Simulation summary

Task: estimate the harmonic transition-state theory on r2SCAN+rVV10//rev-vdW-DF2 result for the reaction SiH2I2* → SiH2I* + I* on Si-terminated tetragonal MoSi2(112) precovered with 1.8 C6H6 per nm² (1.65 nm² cell) (remark: the same calculation in rev-vdW-DF2 missed its lab check on clean surfaces' barriers).
Answer: log₁₀ of the forward rate constant kf (s⁻¹) at 200 °C 7.9, log₁₀ of the forward rate constant kf (s⁻¹) at 300 °C 8.7, log₁₀ of the forward rate constant kf (s⁻¹) at 400 °C 9.2 and log10(sr) at 300 °C, with sr the reactive sticking coefficient without blocking by the layer -2.3

Task: estimate the harmonic transition-state theory on rev-vdW-DF2 result for Ta(CH3)3Cl2* + H* → Ta(CH3)2Cl2* + CH4* on Al3Ta(110) (Al termination, precovered with 17.2 H per nm²) (lateral cell area: 1.4 nm²) (remark: this method missed its lab check on clean surfaces' barriers; the surface itself rearranges; the layer rearranges into a higher form than its reference, and a lower one may exist; the barrier may be too high, as the path starts above the reactants' lowest state; the search may have missed a lower arrangement of the layer; may include a further rebuilding of the surface; may be too fast, as any rise to the separated fragments isn't counted).
Answer: log10 of the forward rate constant in s⁻¹ at 200 °C, per site at unit coverages -15.0, log10 of the forward rate constant in s⁻¹ at 300 °C, per site at unit coverages -10.1 and log10 of the forward rate constant in s⁻¹ at 400 °C, per site at unit coverages -6.6

Task: estimate the harmonic transition-state theory on rev-vdW-DF2 result for the CH3OH + I → CH3O + HI reaction with all species adsorbed on Mo(111) (remark: this method missed its lab check on barriers).
Answer: log10 of the forward rate constant in s⁻¹ at 200 °C, per site at unit coverages 0.5, log10 of the forward rate constant in s⁻¹ at 300 °C, per site at unit coverages 2.7, log10 of the forward rate constant in s⁻¹ at 400 °C, per site at unit coverages 4.3 and log10 of the backward rate constant in site⁻¹ s⁻¹ at 300 °C and unit coverages 13.1

Q: What does harmonic transition-state theory on optB88-vdW//rev-vdW-DF2 give for (CH3)2NNH2* → N(CH3)2* + NH2* on CO/Rh(111) (CO precoverage = 9.9 nm⁻²) (lateral cell area: 1.01 nm²) (remark: the same calculation in rev-vdW-DF2 missed its lab check on clean surfaces' barriers; the surface itself rearranges; the layer rearranges into a higher form than its reference, and a lower one may exist; the saddle is mainly another motion than the bond's breaking; may be too fast, as any rise to the separated fragments isn't counted)?
A: The log₁₀ of the forward rate constant kf (s⁻¹) at 200 °C is -1.4, the log₁₀ of the forward rate constant kf (s⁻¹) at 300 °C is 1.4 and the log₁₀ of the forward rate constant kf (s⁻¹) at 400 °C is 3.3.